Calculations on LaHTe (P$\bar{6}$m2, No. 187) with DFT-r2SCAN yield a logarithmic average phonon frequency ω$_{log}$ at 0.05 holes per atom in r2SCAN of 14.0 meV.